Computed values

compound & symmetry & case & theory & work function [eV] \\
\hline
MgIr₂O₆ & #136 & (001)-oriented surface, film thickness 4.6 Å & HSE06 & 5.16 \\
LaSc₂Ni & #123 & (110)-oriented surface, film thickness 11.4 Å & mBEEF & 3.17 \\